First-principles data

hydroxylated monoclinic HfO2(-111), with 2.3 terminal OH and 2.3 bridging OH per nm², surface Hf atom (bonded to 6 O, and to Xe of the adsorbate; 1.9 Å below the adsorbate-free surface's top heavy atom) beside reacted XeF2 (split into Xe (on Hf) and 2 × F (on Hf)), coverage 0.76 per nm²; PBEsol ΔSCF on r²SCAN+rVV10 geometries (remark: its lab check passed, but had no case like this; other products may be lower; less sure for a transition metal in a compound); Hf 4f7/2 relative binding energy (substrate line set to zero): 0.07 eV